DFT results

Formula & Symmetry & Method & Remark & Result \\
\hline
Ca2Ge3Pd2Sn & Cm, monoclinic & SOGGA & doubtful: it includes the strain energy of another functional's geometry & formation energy -0.67 eV/atom \\
GeHgTe & P3m1, trigonal & r²SCAN-L & - & density of states within about 0.4 eV of the Fermi level 0.130 states/eV per atom \\